First-principles data

Crystal & Symmetry & System & Method & Softest optical mode frequency at q = 0 (negative if unstable) [1/cm] \\
\hline
trigonal Zn2OSe & P3m1 & 1 GPa & MACE-MPA-0 (machine-learned potential) & 51.13 \\
hexagonal Zr2S & P6_3/mmc & - & DFT-HSE06 & 90.52 \\